When the etch step F2(g) → 2 F (each on 1 Ge) (F2 breaking its F-F bond) on bare Ge(111), with adatoms and rest atoms (2×2) (1.66 nm² cell) is calculated with rev-vdW-DF2//r2SCAN+rVV10 (remark: not checked against measurements), the energy of the product state with respect to the non-interacting reactants is -6.71 eV.

When the gas-phase ion-pair formation e⁻ + SeMe(NHtBu) → Se(NHtBu)⁺ + CH3⁻ + e⁻ is calculated with PBE0-D3(BJ)//ωB97X-D3(BJ) (remark: not checked against measurements), the thermochemical reaction threshold ΔE(0 K) is 10.07 eV.

We ran harmonic transition-state theory on r2SCAN+rVV10//rev-vdW-DF2 on the reaction cyclo[CCCCHCHCH]* → CCHCHCHCC* on Si-terminated tetragonal WSi2(112) precovered with 14.5 Si per nm² (1.24 nm² cell) (remark: the same calculation in rev-vdW-DF2 missed its lab check on clean surfaces' barriers; the surface itself rearranges; the layer rearranges into a lower form than its reference; the search may have missed a lower arrangement of the layer) and found that its log10 of the rate constant of the forward reaction in s⁻¹ at 200 °C is -12.3, its log10 of the rate constant of the forward reaction in s⁻¹ at 300 °C is -7.9 and its log10 of the rate constant of the forward reaction in s⁻¹ at 400 °C is -4.7.

When the removal of one surface atom as HfF4(g) on fluorinated monoclinic HfO2(001), with 7.6 bridging F per nm², after replacing 5.7 O per nm² by 2 F each (1.05 nm² cell) is calculated with r2SCAN+rVV10 (remark: not checked against measurements; an upper bound; the starting surface has a lower form), the energy cost of removal at the easiest site found, with any ligands abstracted from the surface is 3.83 eV.